Simulation summary

Calculations on the aqueous cleavage of the Si-O bond of Si(OSiH3)(CH3)2-OSiH3 (a cluster model of a low-k organosilicate) by H2PO4⁻ (3 further explicit waters, etchant at 1 mol/L, associative path) with ωB97M-V/SMD//B3LYP-D4 (remark: this method missed its lab check) yield a Gibbs energy of the reactant complex relative to the separated reactants (25 °C) of 25.9 kJ/mol, a Gibbs energy of the intermediate relative to the separated reactants (adduct, 25 °C) of 76.8 kJ/mol, a Gibbs energy of the second transition state relative to the separated reactants (Si-O breaks and H transfer, 25 °C) of 86.7 kJ/mol and a Gibbs energy of the product complex relative to the separated reactants (25 °C) of 18.4 kJ/mol.